At the LAK on r2SCAN geometries level, an O atom (bonded to 3 Ga at 1.89 to 2.05 Å) in amorphous indium gallium oxide with an atomic In:Ga ratio of 1:2 (quenched sample no. 3, free of defects) (remark: such values missed their lab check; a learned potential made the glass) shows a ¹⁷O quadrupole coupling constant (C_Q) of 5.61 MHz. According to LAK on r2SCAN geometries, an O atom (bonded to 3 Ga; 3.20 Å from the defect) at an O vacancy holding one H (charge +1; as H on metal; the missing O was bonded to 2 Ga and 1 Zn; nearest metals Ga at 1.8 Å, Zn at 2.1 Å, Ga at 2.7 Å, Ga at 3.6 Å and Ga at 3.6 Å) in amorphous gallium zinc oxide with an atomic Ga:Zn ratio of 2:1 (remark: such values missed their lab check; a learned potential made the glass) has a ¹⁷O quadrupole coupling constant (C_Q) of 4.83 MHz. According to LAK on r2SCAN geometries, an O atom (bonded to 2 In, 1 Ga and 1 Zn; 3.28 Å from the defect) at two interstitial H from a split H2 (charge 0; as one H on metal and a hydroxyl; the metals nearest to either H are Zn at 1.6 Å, Ga at 2.5 Å, Zn at 2.5 Å, Ga at 3.2 Å and In at 3.7 Å) in low-density amorphous structure of InGaZnO<sub>4</sub> at 4.75 grams per cubic centimetre (remark: such values missed their lab check; a learned potential made the glass) has a ¹⁷O quadrupole coupling constant (C_Q) of -3.40 MHz. According to HSE06 on r2SCAN geometries, an O atom (bonded to 3 In and 1 Ga; 2.74 Å from the defect) at an O vacancy (charge 0; the missing O was bonded to 2 In and 2 Ga; nearest metals Ga at 1.7 Å, In at 1.9 Å, Ga at 2.6 Å, In at 2.7 Å and Ga at 3.6 Å) in amorphous 2:3:1 indium-gallium-zinc oxide (remark: such values missed their lab check; a learned potential made the glass) has a ¹⁷O quadrupole coupling constant (C_Q) of -1.45 MHz.